First-principles data

Within r2SCAN, InAlP2 (P-4m2) with Cd on 12.5% of the Al sites (1.4×10²¹ cm⁻³) (ordered alloy, periodic array of neutral dopants, at the undoped r2SCAN lattice, no spin-orbit coupling) (remark: not checked against measurements; the band is ill-defined at some k-points; the mass is rough, as the band is strongly mixed) is found to have a carrier group velocity at the Fermi surface divided by that of the pristine host band, corrected for the array's zone folding of 1.03. Hf(MeCp)N adsorbed on Hf/N-terminated HfN(100) was studied in rev-vdW-DF2, where its Bader charge on the adsorbate (net) equals -0.69 e, its adsorbate-induced work function change, one adsorbate per 1.03 nm² equals 0.60 eV and its ω_max of the adsorbate (harmonic) equals 3148 cm^-1. An O atom (neighbours Ga at 1.77 Å (which has 4 O), Zn at 1.94 Å (4 O), In at 2.15 Å (5 O); 1.8 Å from the defect) at an O vacancy (charge +2; the missing O was bonded to 1 In, 1 Ga and 1 Zn; nearest metals Ga at 2.2 Å, In at 2.3 Å, Zn at 2.3 Å, Zn at 2.7 Å and Zn at 3.2 Å) in amorphous InGaZnO4 generated with a cooling rate of 3 K/ps (broadened by 1 eV, energy scale aligned to the experimental peak of ZnO) was studied in r²SCAN with half a core hole (remark: not checked against measurements; a learned potential made the glass), where its X-ray absorption cross-section σ at O K-edge peak 1 of 3 equals 1.03 Mb, its σ_peak (O K-edge, 2nd of 3 peaks) equals 0.79 Mb and its oxygen K-edge X-ray absorption cross section at peak 3 of 3 equals 0.53 Mb. Cd on the Ni site in trinickel silicide in #221 (element-rich limits at μ_i = μ_i(pure element) or where a vacancy formation energy reaches zero, other compounds neglected) was studied in r2SCAN (remark: not checked against measurements), where its solution energy of Cd under Ni-rich conditions, relative to bulk Cd equals 2.17 eV and its solution energy of Cd under Si-rich conditions, relative to bulk Cd equals 1.59 eV. Within ωB97M-V//ωB97X-D3(BJ), the gas-phase dissociation As(NEt2)2(OH)⁺ → As(NEt2)(OH)⁺ + NEt2 (remark: not checked against measurements) is found to have a 0 K dissociation energy of 1.40 eV. Within r²SCAN-D4//ωB97X-D3(BJ), the gas-phase ion-pair formation e⁻ + HfEt(NMe2) → HfEt⁻ + NMe2⁺ (rearranged) + e⁻ (remark: not checked against measurements; the spin-orbit correction may lower a closed shell slightly too much) is found to have a thermodynamic threshold (T = 0 K) of 9.60 eV. Within G0W0@ωB97X-D3(BJ)//ωB97X-D3(BJ), gaseous Hf(NMe2)(OH)2 (name: (dimethylamido)dihydroxohafnium) (remark: not checked against measurements) is found to have a binding energy of the occupied level numbered 1 from the HOMO, degenerate sets counted once of 6.1 eV, a binding energy of the occupied level numbered 2 from the HOMO, degenerate sets counted once of 8.4 eV, a binding energy of the occupied level numbered 3 from the HOMO, degenerate sets counted once of 10.9 eV, a binding energy of the occupied level numbered 4 from the HOMO, degenerate sets counted once of 11.6 eV, a binding energy of the occupied level numbered 5 from the HOMO, degenerate sets counted once of 11.9 eV and a binding energy of the occupied level numbered 6 from the HOMO, degenerate sets counted once of 12.1 eV. NH2 adsorbed on the MeCp-precovered Ru(0001) surface (1.9 MeCp/nm²) (A = 1.59 nm²) was studied in rev-vdW-DF2 (remark: this method missed its lab check on clean surfaces; the clean surface's cell may differ in width), where its change in adsorption energy relative to the clean surface (positive = weaker binding) equals 0.18 eV. The reaction B-O-H* + Sn(NMe2)4 → B-O-Sn(NMe2)3* + HNMe2 (next cycle's ligand exchange; following O-H* + BCl3 → O-BCl2* + HCl and then O-BCl2* + H2O → O-BCl(OH)* + HCl and then O-BCl(OH)* + H2O → O-B(OH)2* + HCl; the grafted B is bonded to one O of the surface) on OH-terminated α-cristobalite SiO2(101) with 4.9 OH nm⁻² as single silanols (simulation cell of area 1.63 nm²) was studied in r²SCAN+rVV10 (remark: not checked against measurements), where its binding energy of the reactant to the surface (negative if bound) equals -1.56 eV, its reaction energy from separated reactants to separated products equals -0.69 eV, its E_rxn at the preferred site among those considered (non-interacting reactants to non-interacting products) equals -1.13 eV, its ΔE (separated reactants → adsorbed products, before desorption) equals -2.28 eV and its energy of desorption of the volatile reaction product equals 1.59 eV. the reaction Mo(CH2CHCH2)Cp(CO)2* → MoCp(CO)2* + CH2CHCH2* on Mo(321) precovered with 10.8 H per nm² (A = 1.67 nm²) was studied in r²SCAN+rVV10//rev-vdW-DF2 (remark: the same calculation in rev-vdW-DF2 missed its lab check on clean surfaces' barriers), where its transition-state level on the energy profile, with the gas-phase reactant as zero equals -2.82 eV. Within r2SCAN, an extra Ni atom in amorphous La2Hf2O7 (charge +2, Fermi level at mid-gap, mean over cells' lowest sites) (remark: not checked against measurements; a learned potential made the glass) is found to have a dissolution energy relative to bulk Ni of 1.16 eV and an incorporation energy relative to an isolated Ni atom of -3.43 eV. Within rev-vdW-DF2, cyclo[C(CF3)CHC(CF3)OSiO]* → SiOC(CF3)(CHC(CF3)(O))* over the (111)-oriented Cu surface (remark: this method missed its lab check; only an estimate, as no saddle converged; the top lies below the separated reactants or products) is found to have a forward barrier E_a,fwd, referenced to the adsorbed reactant of 0.84 eV.